At the PBEsol on HSE06 geometries level, the C-C pair (C_i–C_i) in 4H-carborundum in P6_3mc (4H polytype, charge +1, spin 1/2, about Cs symmetry, nucleus: Si with 4 C at 1.86 to 1.89 Å, 2.8 Å from the atom with the most spin) (remark: the isotropic part lacks core polarization) shows a ²⁹Si isotropic hyperfine coupling constant of -35.0 MHz and an anisotropic part b of the silicon-29 hyperfine interaction (where A∥ = a + 2b) of -4.05 MHz.
According to ωB97X-D3(BJ), gaseous NiF(OH)⁻ (doublet, anion of: fluoro(hydroxo)nickel) has a d(Ni–F) of 1.819 Å, a d(Ni–O) of 1.817 Å and a F–Ni–O valence angle of 178 deg.
According to r2SCAN molecular dynamics, the Ge PKA in cubic Ge (germanium) in Fd-3m (bonded to 4 Ge, 144-atom cell at 0 K, kicked about 3° off [110], 37° from pointing at a bonded neighbour, on a line that passes 0.2 Å from the Ge atom 4.0 Å ahead, one trajectory after a recoil of 32.6 eV) has an E_kin of the PKA at 666.6 fs of 0.11 eV, an E_kin of the PKA at 1000.85 fs of 0.02 eV and an E_kin of the PKA at 1495.85 fs of 0.01 eV.
At the PBEsol ΔSCF on HSE06 geometries level, an O atom (bonded to 1 H at 0.97 Å and 2 Al at 1.87 to 1.88 Å; bonded to the added H; 2.7 Å into the amorphous Al2O3 from the interface) at an O vacancy with added 2 H (charge +4; 1.6 Å into the amorphous Al2O3 from the interface) in a stack of amorphous InGaZn4O7 with an amorphous Al2O3 overlayer (remark: atoms' shifts narrowly missed their lab check; one small model of the interface; includes a wider rearrangement of the stack; atoms move off their sites; the passivant doesn't stay bonded at the defect; includes this model's interface dipole) shows an O 1s core-electron binding energy shift (ΔCEBE), zeroed at the interior average of the amorphous InGaZn4O7 film without the defect of 2.78 eV, a ΔE_init(O 1s) relative to the mean binding energy inside defect-free a-InGaZn4O7 of 1.04 eV and a final-state relaxation component of the oxygen 1s photoemission shift from the average line inside the amorphous InGaZn4O7 before the defect is introduced of 1.74 eV.
At the HSE06 ΔSCF on r2SCAN+rVV10 geometries level, an O atom (bonded to H and O; donating an H bond to O) of intact adsorbed H2O2 on hydroxylated monoclinic HfO2(-111) surface (2.3 terminal OH/nm², 2.3 bridging OH/nm²) (coverage 0.76 per nm²) (remark: not checked against measurements; less sure, as electrons probably drifted into a level that the hole pulls down) shows a ΔE_B(O 1s) relative to gas-phase H2O2 (O bonded to H and O) of -2.23 eV.
At the rev-vdW-DF2 level, solid Zr2(C8H14NO2)2(OiPr)6 (C8H14NO2 has SMILES COCCN=C(C)C=C(C)[O-]) (molecular crystal, space group P-1, 1 formula unit per primitive cell) shows a mass density of 1.377 g/cm^3.
According to optB88-vdW//rev-vdW-DF2, the reaction of adsorbed Ta(CH3)F4 with adsorbed H to form adsorbed TaF4 and adsorbed CH4 on the Al-terminated (110) facet of Al3Ta (remark: this method puts whole depositions too far uphill) has a reaction energy E_rxn, non-interacting separate adsorbates of -0.60 eV.
At the r2SCAN+rVV10 level, a short-circuited MoSi2(001)/Hf0.5Zr0.5O2(001)/MoSi2(001) capacitor with a ferroelectric Pca2_1 film and Si-terminated electrodes (8 cation planes thick, ordered alloy, tetragonal MoSi2 strained to fit the film, abrupt single-domain model, polarization counted from cubic fluorite) (remark: not checked against measurements) shows a P_z(film center)/P_z(bulk) of 116 %.